## K₂NaGaAs₂, film, in (010) orientation,, slab thickness of about 7 Å
HSE results
calculated E_g (direct): 1.266 eV